Task: estimate the HSE06 on r2SCAN+rVV10 geometries result for (Ta, N)-codoped ZrO2 in the antipolar Pbca structure (6.25% cation and 3.12% anion substitution, respectively) (fully relaxed, single Zr30Ta2O62N2 SQS) (remark: not checked against measurements).
Answer: shift of the highest occupied level from its position in the polar Pca2_1 phase, using anion alignment -0.12 eV and lowest unoccupied level relative to that of the polar Pca21 phase, aligned at the anions -0.15 eV

Q: What does HSE06 on r2SCAN+rVV10 geometries give for monoclinic P21/c ZrO2 co-doped with Sc (6.25%) and Mo (3.12%) on the cation sublattice (fully relaxed, single Zr29Sc2MoO64 SQS) (remark: not checked against measurements)?
A: The shift of the highest occupied level from its position in the polar Pca2_1 phase, using anion alignment is 0.00 eV and the lowest unoccupied level relative to that of the polar Pca21 phase, aligned at the anions is -0.12 eV.